At the PBEsol level, cubic Ge₂Ir in No. 225 (remark: doubtful) shows an average electron speed at the Fermi level of 7.232 10⁵ m/s.

At the LDA level, hexagonal ZnZr₃ in No. 187 shows a DOS near E_F (about ±0.2 eV) of 0.886 states/eV per atom and an average electron speed at the Fermi level of 3.425 10⁵ m/s.

At the PBEsol level, Sn5GeSi3C in Cm (-4.5% biaxial strain in the (001) plane) shows a lowest optical phonon frequency at Γ (imaginary shown as negative) of 40.57 cm^-1.

According to r2SCAN, orthorhombic RuTi₃ in No. 71 (biaxially strained by +1% in the (001) plane) has an average volume per atom of 15.9 Å3/atom.